one N atom replacing one O atom in amorphous Ga-Zn oxide (Ga:Zn atomic ratio 1:1) (site-averaged) was studied in HISS (remark: a learned potential made the glass; not checked against measurements, and a related check on crystals missed; a single hole may be bound too weakly), where its transition level below conduction band (+1/0) equals 2.16 eV, its transition level below conduction band (0/-1) equals 1.53 eV, its transition level above valence band (+1/0) equals 1.70 eV and its transition level above valence band (0/-1) equals 2.34 eV.
Within r2SCAN+rVV10, polar orthorhombic (Pca21) HfO2 with Y on 6.25% of the cation sites and compensating vacancies on 1.56% of the O sites ((111) film at +1% biaxial strain, one quasi-random Hf30Y2O63 cell, uniform polarization reversal through the tetragonal structure) (remark: the tetragonal structure is distorted) is found to have a mean travel of the anions relative to the cations of 0.518 Å and an effective charge of an anion over its travel of -1.94 e.
A calcium–tantalum defect pair (Ca_Hf–Ta_Hf) in monoclinic hafnia (charge -2, spin 1/2, about C1 symmetry, nucleus: O with 1 Hf at 1.98 Å, 1 Ta at 1.99 Å and 1 Ca at 2.33 Å, 1.99 Å from the atom with the most spin) was studied in r2SCAN on HSE06 geometries, where its net spin on the atom (in its Voronoi cell) equals 0.039 electrons.
Within r2SCAN+rVV10 with HSE06 band edges, substitutional tin on the magnesium site in tetragonal MgZnSe2 (space group P-4m2, tetragonal) (alloy with ordered site occupancies, growth conditions best suited to forming the defect, μ_Sn − μ_Sn(elemental) = 0 eV, μ_Mg − μ_Mg(elemental) = -1.99 eV) (remark: not checked against measurements) is found to have a formation energy with Fermi level at valence band top (charge +2) of -1.79 eV, a formation energy with Fermi level at valence band top (charge +1) of -0.42 eV, a formation energy with Fermi level at valence band top (charge 0) of 1.36 eV and a formation energy with Fermi level in mid gap of 1.05 eV.